CuRuO3 in Im-3 by r2SCAN -> magnetic polarization J 0.35 T, spin polarization at the Fermi level -100 %
triclinic Li2PbNpCl8 in P-1, no. 2 by r2SCAN+rVV10 -> magnetic polarization J 0.11 T
cubic WCrMnAl in F-43m, no. 216 by r2SCAN -> magnetic polarization J 0.45 T, spin polarization at the Fermi level -98 %
rhombohedral Mn3V3Se8 in R-3m, no. 166 by r2SCAN -> magnetic polarization J 0.76 T, spin polarization at the Fermi level 100 %